Computed values

Q: What does hybrid DFT (HSE06) give for a C vacancy near the interface of SiO2 on 4H-SiC(11-20) (6.8 Å into the 4H-SiC from interface 2, at a site bonded to 4 Si) (remark: one site in one model; this method missed its lab check)?
A: The (+1/0) charge transition level above the VBM of amorphous SiO₂ is 3.75 eV, the trap level (+1/0) below E_C of a-SiO₂ is 3.72 eV, the E_t − E_v (0/-2), 4H-SiC is 2.76 eV, the E_CBM − ε(0/-2) in 4H-SiC is 0.37 eV, the (0/-2) charge transition level above the VBM of amorphous SiO₂ is 4.90 eV and the trap level (0/-2) below E_C of a-SiO₂ is 2.57 eV.